Calculated properties

With r²SCAN, we obtain for MgMn5S8 (space group I-4m2, no. 119) a states at the Fermi level per eV per atom of its element (Mn 3d) of 0.34 and a states at the Fermi level per eV per atom of its element (S 3p) of 0.31.
With r²SCAN, we obtain for Fe2Ni9Ga (space group P4/mmm, no. 123) a states at the Fermi level per eV per atom of its element (Fe 3d) of 0.17, a states at the Fermi level per eV per atom of its element (Ni 3d) of 0.50, a states at the Fermi level per eV per atom of its element (Ga 4s) of 0.051 and a states at the Fermi level per eV per atom of its element (Ga 4p) of 0.18.
With r²SCAN, we obtain for Sc2Au4ZnSn (space group R-3m) a states at the Fermi level per eV per atom of its element (Sc 3d) of 0.92, a states at the Fermi level per eV per atom of its element (Au 5d) of 0.077, a states at the Fermi level per eV per atom of its element (Zn 3d) of 0.007, a states at the Fermi level per eV per atom of its element (Sn 5s) of 0.019 and a states at the Fermi level per eV per atom of its element (Sn 5p) of 0.28.
With r²SCAN, we obtain for Sr3Ag3Sn (space group C2/m, no. 12) a states at the Fermi level per eV per atom of its element (Sr 4d) of 0.45, a states at the Fermi level per eV per atom of its element (Ag 4d) of 0.035, a states at the Fermi level per eV per atom of its element (Sn 5s) of 0.026 and a states at the Fermi level per eV per atom of its element (Sn 5p) of 0.68.